DFT results

Compound & Space group & System & Theory & Remark & Surface energy [J/m²] \\
\hline
NbPd8 & I4/mmm & (100) surface, 4.1 Å film & HSE06 hybrid DFT & doubtful: it includes the strain energy of another functional's geometry & 1.77 \\
Sc2SiSe & Cmcm & (110) surface, 7.6 Å film & MS0 & doubtful: it includes the strain energy of another functional's geometry & 1.49 \\
Sr2CoTcO6 & I4/m & (100) surface, 8.2 Å film & HSE06 hybrid DFT & not the ground state; doubtful: it includes the strain energy of another functional's geometry & 0.67 \\
LiMgBN$_2$ & I-4m2 & (100) face, 11.3 Å thick & rMS-RPBEl & doubtful: it includes the strain energy of another functional's geometry & 0.62 \\
VPt$_3$ & P2$_1$/m & (100) face, 9.4 Å thick & DFT (PBEsol) & - & 2.15 \\
Ir$_5$Rh$_4$ & I4/mmm & (100) face, 4.0 Å thick & r2SCAN meta-GGA & - & 2.75 \\
Y$_3$NiGa$_3$Si$_2$ & P-62m & (10-10) face, 17.6 Å thick & r2SCAN+rVV10 & - & 1.28 \\
Zr4RuRh & P4/mmm & (110) surface, 6.9 Å film & HSE06 hybrid DFT & doubtful: it includes the strain energy of another functional's geometry & 1.85 \\
CsCl-type ScCo & - & (110) face, 13.0 Å thick & WC & doubtful: it includes the strain energy of another functional's geometry & 2.00 \\
K$_2$CdSiTe$_4$ & I-42m & (100) face, 4.2 Å thick & PET-OMAD-S (machine-learned potential) & - & 0.19 \\
In3Se & R-3m & (11-20) surface, 7.8 Å film & PET-MAD-S 1.6 (machine-learned potential) & - & 0.34 \\
HfZrSn & P4/nmm & (100) surface, 6.1 Å film & N12 & - & 2.02 \\
Po & R-3m & (10-11) surface, 13.1 Å film & PET-MAD-S 1.6 (machine-learned potential) & - & 0.17 \\
Au$_2$Cu$_3$InSn$_6$ & P-3m1 & (10-10) face, 3.7 Å thick & r2SCAN meta-GGA & - & 0.54 \\
IrCu3 & R-3m & (11-20) surface, 6.5 Å film & DFT (PBEsol) & - & 2.30 \\
ordered Hf$_{0.6}$Ti$_{0.4}$C & Immm & (010) face, 9.0 Å thick & DFT (PBEsol) & - & 1.88 \\
Sc$_4$NiCu$_2$Ga & R-3m & (11-20) face, 4.5 Å thick & r2SCAN meta-GGA & - & 1.34 \\
C14 Laves phase ScTc2 & P63/mmc & (10-10) surface, 9.0 Å film & PET-OMAD-S (machine-learned potential) & - & 2.36 \\
pyrite PdN$_2$ & Pa-3 & (001) face, 12.1 Å thick & mBEEF & doubtful: it includes the strain energy of another functional's geometry & -1.91 \\
SrCa2Au3 & P4/mmm & (101) surface, 13.8 Å film & r2SCAN+SOC & - & 0.88 \\
Mo$_2$Al & P-3m1 & (10-11) face, 11.0 Å thick & DFT (PBEsol) & - & 2.61 \\
FeCo$_3$Ga$_2$ & P4/mmm & (101) face, 5.4 Å thick & HSE06 hybrid DFT & doubtful: it includes the strain energy of another functional's geometry & 1.91 \\
YCuS$_2$ & Pnma & (100) face, 6.6 Å thick & PET-OMAD-S (machine-learned potential) & - & 0.55 \\
TaIr$_2$ & Cmmm & (010) face, 6.0 Å thick & MACE-MPA-0 (machine-learned potential) & - & 2.83 \\